Calculated properties

When GaAl3O6 (#146) (temperature: 300, grain: 20) is calculated with r²SCAN, the phonon thermal conductivity along the c axis at 300 K from r2SCAN Boltzmann transport calculations is 19.60 W/m-K.